{"formula": "MoPt3Se8", "sg": "C2/m", "xc": "SevenNet-0 (machine-learned potential)", "remark": "doubtful: it includes the strain energy of another functional's geometry", "formation enthalpy [eV/atom]": -0.38}
{"formula": "PdAu5", "sg": "C2/m", "xc": "r2SCAN", "formation enthalpy [eV/atom]": -0.06}
{"formula": "RbRhS2", "sg": "R-3m", "xc": "LDA", "formation enthalpy [eV/atom]": -1.09}
{"formula": "Pd4Cd3Al", "sg": "I4/mmm", "xc": "MACE-MPA-0 (machine-learned potential)", "formation enthalpy [eV/atom]": -0.51}
{"formula": "ZrTiPt10P2", "sg": "I4/mmm", "xc": "r2SCAN", "formation enthalpy [eV/atom]": -0.79}
{"formula": "GePbC", "sg": "I-4m2", "xc": "PET-OMAD-S (machine-learned potential)", "formation enthalpy [eV/atom]": 0.89}
{"formula": "AuInSTe", "sg": "R3m", "xc": "r2SCAN", "formation enthalpy [eV/atom]": -0.28}
{"formula": "HfW2AlC2", "sg": "P63/mmc", "xc": "r2SCAN", "formation enthalpy [eV/atom]": -0.44}